Computed values

Task: estimate the r²SCAN+U fit to orders result for V$_{3}$TaO$_{8}$ (space group No. 5).
Answer: magnon bandwidth by the fit to orders 133 meV, Curie-Weiss temperature by the fit to orders 190 K, mean-field Curie temperature by the fit to orders 212 K and spin-wave stiffness by the fit to orders 147 meV Å²

Q: What does r²SCAN+rVV10 fit to orders give for CrSeS (space group C2/m)?
A: The magnon bandwidth by the fit to orders is 192 meV, the Curie-Weiss temperature by the fit to orders is 608 K and the mean-field ordering temperature by the fit to orders is 608 K.

Task: estimate the r²SCAN+U fit to orders result for Mn$_{3}$NiAc$_{4}$O$_{12}$ (space group No. 148).
Answer: magnon bandwidth by the fit to orders 322 meV, Curie-Weiss temperature by the fit to orders 839 K, mean-field Curie temperature by the fit to orders 865 K and spin-wave stiffness by the fit to orders 119 meV Å²

Q: What does r²SCAN+U fit to orders give for chromium(III) vanadate (space group No. 31)?
A: The magnon bandwidth by the fit to orders is 36 meV, the Curie-Weiss temperature by the fit to orders is 112 K, the mean-field Curie temperature by the fit to orders is 112 K and the spin-wave stiffness by the fit to orders is 47 meV Å².